| Crystal | Symmetry | Method | Volume per atom [A^3/atom] |
|---|---|---|---|
| HfTi3 | P4/mmm, #123 | optB88-vdW | 18.4 |